DFT results

r2SCAN gives amorphous Nb17W12Te71 oxide (remark: a learned potential made the glass) a low-frequency dielectric constant of 25.4.
r2SCAN gives amorphous Hf0.66Y0.21Si0.13O1.09N0.537 (remark: a learned potential made the glass) a low-frequency dielectric constant of 18.8.
r2SCAN gives amorphous Al92Sc8 oxide (remark: a learned potential made the glass) a low-frequency dielectric constant of 9.02.
r2SCAN predicts that amorphous 79.1ZnO-7.3In2O3-5.6Ga2O3-7.9SnO2 (mol%) (remark: a learned potential made the glass) has a low-frequency dielectric constant of 13.0.
r2SCAN gives amorphous Si19Ge15Sb12Se54 (remark: a learned potential made the glass) a low-frequency dielectric constant of 12.3.
r2SCAN predicts that amorphous Si23Te77 (remark: a learned potential made the glass) has a low-frequency dielectric constant of 16.9.
r2SCAN predicts that amorphous 39.7In2O3-41.3ZrO2-19Ga2O3 (mol%) (remark: a learned potential made the glass) has a low-frequency dielectric constant of 16.7.
r2SCAN predicts that amorphous 32Al2O3-24.2La2O3-43.8HfO2 (mol%) (remark: a learned potential made the glass) has a low-frequency dielectric constant of 16.2.
r2SCAN gives amorphous 78HfO2-22Y2O3 (mol%) (remark: a learned potential made the glass) a low-frequency dielectric constant of 20.2.
r2SCAN predicts that amorphous 56.4Al2O3-25.5Nb2O5-18.2HfO2 (mol%) (remark: a learned potential made the glass) has a low-frequency dielectric constant of 12.9.
r2SCAN gives amorphous Si55H37N8 at 1.890 g/cm³ (remark: a learned potential made the glass) a low-frequency dielectric constant of 9.87.
r2SCAN gives amorphous AlO0.659N0.561 (remark: a learned potential made the glass) a low-frequency dielectric constant of 9.50.
r2SCAN predicts that amorphous 55.7SiO2-41.2ZrO2-3.1Al2O3 (mol%) (remark: a learned potential made the glass) has a low-frequency dielectric constant of 9.52.
r2SCAN gives amorphous Hf81La19 oxide (remark: a learned potential made the glass) a low-frequency dielectric constant of 20.6.
r2SCAN gives amorphous 47.7SiO2-36MgO-16.3Al2O3 (mol%) (remark: a learned potential made the glass) a low-frequency dielectric constant of 6.62.
r2SCAN gives amorphous 75.5HfO2-18.1BaO-6.4Al2O3 (mol%) (remark: a learned potential made the glass) a low-frequency dielectric constant of 16.4.
r2SCAN gives amorphous Al91Mg9 oxynitride with 16% N (remark: a learned potential made the glass) a low-frequency dielectric constant of 8.36.
r2SCAN gives amorphous 60.4HfO2-30.2TiO2-4.2Nb2O5-5.2GeO2 (mol%) (remark: a learned potential made the glass) a low-frequency dielectric constant of 20.9.
r2SCAN predicts that amorphous As36Ge26Te38 (remark: a learned potential made the glass) has a low-frequency dielectric constant of 17.9.
r2SCAN predicts that amorphous Hf0.36Al0.29Zr0.23Si0.12O1.565N0.193 (remark: a learned potential made the glass) has a low-frequency dielectric constant of 15.3.
r2SCAN gives amorphous 78GeO2-22SiO2 (mol%) (remark: a learned potential made the glass) a low-frequency dielectric constant of 5.26.
r2SCAN gives amorphous Si71Mg29 oxynitride with 66% N (remark: a learned potential made the glass) a low-frequency dielectric constant of 9.85.
r2SCAN predicts that amorphous 50.9ZnO-18.3In2O3-30.8SnO2 (mol%) (remark: a learned potential made the glass) has a low-frequency dielectric constant of 14.9.
r2SCAN predicts that amorphous As31Ge6Te56S7 (remark: a learned potential made the glass) has a low-frequency dielectric constant of 24.9.